First-principles data

Task: estimate the LAK result for L12 ZrIr3 (space group Pm-3m) (r2SCAN structure).
Answer: ⟨vF⟩ 6.71 ×10⁵ m/s

Q: What does PBEsol give for Lu2Pd2Pb (space group P4/mbm, no. 127) (crystal structure from r2SCAN)?
A: The ⟨vF⟩ is 6.29 ×10⁵ m/s.

Task: estimate the r2SCAN + SOC result for BaAg (space group Pnma, no. 62) (crystal structure from r²SCAN, cell edges b, c, a in order of increasing length).
Answer: ⟨vF⟩ 3.85 ×10⁵ m/s

Q: What does r2SCAN + SOC give for La3Sn7 (space group Cmmm, no. 65) (relaxed using the r2SCAN functional, a the shortest axis and b the longest)?
A: The ⟨vF⟩ is 5.66 ×10⁵ m/s.

Task: estimate the HSE06 result for NaCl-type LuTe (crystal structure from r2SCAN) (remark: without dispersion, so weakly bound layers or chains may lie too far apart; the lattice has imaginary phonons at 295 K in one or more functionals).
Answer: ⟨vF⟩ 9.77 ×10⁵ m/s

Q: What does r2SCAN + SOC give for BaAu2 (space group P6/mmm, no. 191) (crystal structure from r2SCAN)?
A: The ⟨vF⟩ is 8.18 ×10⁵ m/s.

Q: What does LAK give for Pd5HgAs (space group P4/mmm) (r2SCAN structure)?
A: The ⟨vF⟩ is 7.22 ×10⁵ m/s.

Q: What does r2SCAN give for ScPtGe (space group Pnma, no. 62) (r2SCAN-optimized geometry with lattice parameters b < a < c)?
A: The ⟨vF⟩ is 5.68 ×10⁵ m/s.

Task: estimate the PBEsol result for Li2AgGe (space group R-3m, no. 166) (crystal structure from r2SCAN).
Answer: ⟨vF⟩ 8.99 ×10⁵ m/s

Q: What does HSE06 give for PtSn4-type IrSn4 (relaxed using the r2SCAN functional, c the shortest axis and b the longest)?
A: The ⟨vF⟩ is 8.64 ×10⁵ m/s.

Q: What does r2SCAN give for CaGa (space group Cmcm, no. 63) (relaxed using the r2SCAN functional, a the shortest axis and b the longest) (remark: the lattice has imaginary phonons at 295 K in one or more functionals)?
A: The ⟨vF⟩ is 6.53 ×10⁵ m/s.

Q: What does r2SCAN + SOC give for β-WB (space group Cmcm, no. 63) (relaxed using the r2SCAN functional, c the shortest axis and b the longest)?
A: The ⟨vF⟩ is 7.79 ×10⁵ m/s.

Task: estimate the r2SCAN + SOC result for PdSn3 (space group Cmce) (r2SCAN structure, axes b < c < a).
Answer: ⟨vF⟩ 7.16 ×10⁵ m/s

Task: estimate the PBEsol result for LaRhAs (space group I41md, no. 109) (crystal structure from r2SCAN).
Answer: ⟨vF⟩ 3.87 ×10⁵ m/s

Task: estimate the r2SCAN result for YNb6Sn6 (space group P6/mmm, no. 191) (crystal structure from r2SCAN).
Answer: ⟨vF⟩ 4.98 ×10⁵ m/s

Task: estimate the LAK result for Nb5N6 (space group P63/mcm, no. 193) (crystal structure from r2SCAN).
Answer: ⟨vF⟩ 2.89 ×10⁵ m/s